Calculated properties

Ga2Al5N7 (R3m) / PBEsol / bulk modulus B: 197 GPa
RuPt5 (Cmmm), on the lattice of RuIr5 / PBEsol / min. optical phonon freq. at Γ (imag. as negative): 121.8 1/cm
Zr2TiNb6 (Fmmm), at 6 GPa / r2SCAN / unit cell dimension a: 4.672 Å / b-axis lattice constant: 9.974 Å / lattice parameter c: 14.10 Å / crystallographic density D_x: 7.965 g/cm^3 / average nearest-neighbor distance: 2.786 Å / shortest Ti nearest-neighbour distance: 2.913 Å
In2Ga2AlAs5 (I-4m2), -0.8% biaxial strain in the (001) plane / r2SCAN / min. optical phonon freq. at Γ (imag. as negative): 48.90 1/cm
Si4Ge3Sn (Cm), -1% biaxial strain in the (001) plane / WC / density of states within about 0.2 eV of the Fermi energy: 0.044 states/eV per atom
Ga5P4Sb (R3m) / SG4 / V/N: 22 Å^3/atom
Zn2GaAl (C2/m) / HISS / density of states within about 0.2 eV of the Fermi energy: 0.263 states/eV per atom / mean Fermi velocity ⟨v_F⟩: 15.36 10⁵ m/s
Pt5Rh (P4/mmm) / PBEsol (remark: without LO-TO splitting) / highest optical phonon frequency at Γ: 215 1/cm
CdHg3SSe3 (Pm) / HSE06 / conduction-band effective mass: 0.04 m_e
MgHg2ZnTe4 (I-42m) / HSE06 / enthalpy of formation: -0.5 eV/atom
NaInSnO4 (I-4) / SCAN (remark: doubtful: it includes the strain energy of another functional's geometry) / enthalpy of formation: -1.6 eV/atom
SrO3 (Aea2), at 10 GPa / PBEsol / V/N: 12 Å^3/atom
CaZnGe (P63mc), at 0.5 GPa / PBEsol / V/N: 20 Å^3/atom
CuAu4Sn (C2/m) / PBEsol / density of states within about 0.4 eV of the Fermi energy: 0.310 states/eV per atom / Hill-averaged shear modulus G_H: 20.68 GPa / E_VRH: 58.96 GPa / Poisson's ratio (Voigt–Reuss–Hill average): 0.426 / isotropic aggregate V_P: 3.197 km/s / v_t (polycrystal): 1.150 km/s
rhenium triboride (R-3m) / HSE06 / enthalpy of formation: -0.1 eV/atom
CsRbNa2Se2 (P4mm) / PBEsol / orientationally averaged refractive index in the long-wavelength limit: 2.032 / optical anisotropy Δn (n_e − n_o): -0.007